Simulation summary

[PBEsol] Nb (Im-3m): DOS near EF (about ±0.2 eV) = 1.466 states/eV per atom, Fermi-surface average of vF = 5.799 10⁵ m/s
[PBEsol] CaCuSnO4 (#107), at 1.5 GPa: DOS near EF (about ±0.2 eV) = 0.105 states/eV per atom
[revPBE] IrNi3Ge2Si2 (#6), +1% biaxial strain in the (001) plane: DOS near EF (about ±0.2 eV) = 0.303 states/eV per atom, strain energy = 1.966 meV per atom, ⟨σ∥⟩ (tension positive) = 2.301 GPa
[RPBE] Ru2PtAgAl4 (#166): DOS near EF (about ±0.2 eV) = 0.590 states/eV per atom
[PBEsol] Fe2CoNi (#8), at 5 GPa: DOS near EF (about ±0.2 eV) = 0.930 states/eV per atom, Fermi-surface average of vF = 2.583 10⁵ m/s, degree of spin polarisation around EF = -54.13 %, maximum site-projected spin moment = 2.546 μ_B
[vdW-DF2] PtHg2 (P4/mmm), +1.5% uniaxial strain along [110]: DOS near EF (about ±0.2 eV) = 0.307 states/eV per atom, Fermi-surface average of vF = 9.932 10⁵ m/s, strain energy = 0.613 meV per atom, uniaxial stress (+ tensile, − compressive) = 0.420 GPa
[r2SCAN+rVV10] B2 RuAl (Pm-3m), +1% biaxial strain in the (001) plane: DOS near EF (about ±0.2 eV) = 0.762 states/eV per atom, Fermi-surface average of vF = 5.760 10⁵ m/s
[PBEsol] CaNi2P2 (#139): DOS near EF (about ±0.2 eV) = 0.425 states/eV per atom, direction-averaged Drude plasma frequency = 4.717 eV, basal-plane Drude plasma energy ħω_p = 4.342 eV, bare c-axis plasma frequency ωp,c = 5.389 eV, direction-averaged resistivity scaling figure of merit (ρ0λ) = 12.00 10⁻¹⁶ Ω m², basal-plane ρλ = 13.57 10⁻¹⁶ Ω m²